Calculated properties

the reaction Co(iPr-dad)* → Co(CH3CH(CH3)NCHCNCH(CH3)CH3)* + H* on Co/Si-terminated CoSi2(110) (iPr-dad: 1,4-diisopropyl-1,4-diazabutadiene) was studied in r2SCAN+rVV10//rev-vdW-DF2 (remark: the same calculation in rev-vdW-DF2 missed its lab check; the barrier may be too low, as DFT didn't follow the whole path; the barrier may be far too high, as the path may not begin at the reactant's lowest pose), where its activation energy (E_a) relative to the adsorbed reactant state equals 0.89 eV.

the reaction Ru(Me-amd)2(CO)2* → Ru(Me-amd)(CO)2* + Me-amd* on Al-terminated RuAl(100) precovered with 1.9 Me-amd per nm² (1.61 nm² cell, Me-amd: N,N'-dimethylacetamidinate) was studied in r2SCAN+rVV10//rev-vdW-DF2 (remark: the same calculation in rev-vdW-DF2 missed its lab check on clean surfaces' barriers; DFT didn't follow the whole path), where its activation energy (E_a) relative to the adsorbed reactant state equals 0.70 eV.

the reaction CH3CH2CH2* → CH3CH2CH* + H* on Al-terminated Ni2Al3(10-11) was studied in rev-vdW-DF2 (remark: this method missed its lab check), where its activation energy (E_a) relative to the adsorbed reactant state equals 1.40 eV.

Within rev-vdW-DF2, the reaction Ir(EtCp)(cod)* → Ir(cyclo[CCH2CH2CHCHCH2CH2CH])(EtCp)* + H* on Ir(211) (cod: 1,5-cyclooctadiene) (remark: this method missed its lab check; an adsorbate's ring lies on the surface, and has nearly left its metal) is found to have an activation energy (E_a) relative to the adsorbed reactant state of 0.26 eV.

the decomposition of chemisorbed or physisorbed HfNI₂ to surface-bound HfNI and I on Hf/N-terminated HfN(100) was studied in rev-vdW-DF2 (remark: this method missed its lab check), where its activation energy (E_a) relative to the adsorbed reactant state equals 0.73 eV.

Within optB88-vdW//rev-vdW-DF2, the surface reaction SiH₃N(CH₃)₂* → N(CH₃)₂* + SiH₃* on tetragonal MoSi₂(110) (Mo/Si termination) (remark: the same calculation in rev-vdW-DF2 missed its lab check) is found to have an activation energy (E_a) relative to the adsorbed reactant state of 0.73 eV and a transition-state energy relative to the gas-phase reactant of -0.98 eV.

Within RPBE//rev-vdW-DF2, Rh(cyclo-C(CH₂)CHCHCHCH)* → Rh* + cyclo-C(CH₂)CHCHCHCH* on Rh(100) (remark: an adsorbate's ring lies on the surface, and has nearly left its metal) is found to have an activation energy (E_a) relative to the adsorbed reactant state of 0.75 eV.

the reaction AlH3(N(CH3)3)* → AlH2(N(CH3)3)* + H* on Al-terminated Al3Ti(110) precovered with 17.9 Ti per nm² (1.4 nm² cell) was studied in RPBE//rev-vdW-DF2 (remark: the program warned about an electronic state; an adsorbed state may be short-lived; it may split as it lands; the surface itself rearranges; the top lies below the separated reactants or products), where its activation energy (E_a) relative to the adsorbed reactant state equals -0.02 eV.

Within optB88-vdW//rev-vdW-DF2, the reaction Al(acac)Cl2* → Al(acac)Cl* + Cl* on Al/Cu-terminated η2-CuAl(001) (axes b < c < a) (acac: acetylacetonate) (remark: the same calculation in rev-vdW-DF2 missed its lab check; the saddle has no imaginary mode on a rigid slab) is found to have an activation energy (E_a) relative to the adsorbed reactant state of 0.01 eV and a transition-state energy relative to the gas-phase reactant of -2.59 eV.

Within r2SCAN+rVV10//rev-vdW-DF2, the reaction cyclo[CH2CH2CH2CH2CH2CH2]* → cyclo[CH2CH2CH2CH2CH2CH]* + H* on Si-terminated C49-TiSi2(021) (axes a < c < b) (remark: the same calculation in rev-vdW-DF2 missed its lab check) is found to have an activation energy (E_a) relative to the adsorbed reactant state of 1.38 eV and a transition-state energy relative to the gas-phase reactant of 0.99 eV.

Within optB88-vdW//rev-vdW-DF2, CH₂OH* → HCHO* + H* on the Al-terminated D0₂₃ ZrAl₃(110) surface (remark: the same calculation in rev-vdW-DF2 missed its lab check) is found to have an activation energy (E_a) relative to the adsorbed reactant state of 0.83 eV.

CH₃CNCH₃(ads) → CH₃CNCH₂(ads) + H(ads) on NiSi(010) (Ni/Si termination, b < a < c) was studied in rev-vdW-DF2 (remark: this method missed its lab check), where its activation energy (E_a) relative to the adsorbed reactant state equals 0.87 eV.

CF₂C(O)CHC(CF)O* → CC(O)CHC(CF₂)O* + F* on θ-CuAl₂(101) (Al/Cu-terminated) was studied in r2SCAN+rVV10//rev-vdW-DF2 (remark: the same calculation in rev-vdW-DF2 missed its lab check), where its activation energy (E_a) relative to the adsorbed reactant state equals 0.39 eV.

Within rev-vdW-DF2, the reaction MoBr4* → MoBr3* + Br* on Mo(110) precovered with 7.1 CH3 per nm² (1.12 nm² cell) (remark: this method missed its lab check on clean surfaces' barriers) is found to have an activation energy (E_a) relative to the adsorbed reactant state of 0.39 eV and a transition-state energy relative to the gas-phase reactant of -1.26 eV.

Within optB88-vdW//rev-vdW-DF2, the reaction NiCp(NO)* → Ni(cyclo[CCHCHCHCH])(NO)* + H* on Al/Ni-terminated NiAl(110) precovered with 3.0 (Cp) per nm² (1.64 nm² cell) (remark: the same calculation in rev-vdW-DF2 missed its lab check on clean surfaces' barriers) is found to have an activation energy (E_a) relative to the adsorbed reactant state of 1.91 eV.

the surface reaction Si₂Cl₆(ads) → 2 SiCl₃(ads) on Si-terminated Mo₃Si(110) with 3.0 CO per nm² coadsorbed (1.35 nm² cell) was studied in RPBE//rev-vdW-DF2 (remark: DFT didn't follow the whole path; the reactant is unbound in this method, so this means little), where its activation energy (E_a) relative to the adsorbed reactant state equals 1.49 eV.

the elementary step CH₃OH* → CH₃* + OH* on Ru(10-15) at an O precoverage of 8.9 nm⁻² (1.35 nm² cell) was studied in optB88-vdW//rev-vdW-DF2 (remark: the same calculation in rev-vdW-DF2 missed its lab check on clean surfaces' barriers; the search may have missed a lower arrangement of the layer), where its activation energy (E_a) relative to the adsorbed reactant state equals 1.73 eV, its transition-state energy relative to the gas-phase reactant equals 0.56 eV and its transition-state destabilisation relative to the clean surface, both energies referenced to the gas (positive = less stable) equals 0.39 eV.

the elementary step Ti(cyclo-CCHCHCHCH)Cl₃* → TiCl₃* + cyclo-CCHCHCHCH* on Ti₅Si₃(0001) (Si/Ti-terminated) was studied in r2SCAN+rVV10//rev-vdW-DF2 (remark: the same calculation in rev-vdW-DF2 missed its lab check; a bond is so stretched that an adsorbate may be little more than its pieces; run without spin, with rev-vdW-DF2's change with spin added; the program warned about an electronic state), where its activation energy (E_a) relative to the adsorbed reactant state equals 0.39 eV.

Within RPBE//rev-vdW-DF2, the reaction SiH3CH3* → CH3* + SiH3* on Si-terminated MnP-type RhSi(011) (axes b < a < c) precovered with 4.4 PF3 per nm² (1.58 nm² cell) (remark: only an estimate, as no saddle converged; the reactant is unbound in this method, so this means little) is found to have an activation energy (E_a) relative to the adsorbed reactant state of 3.06 eV.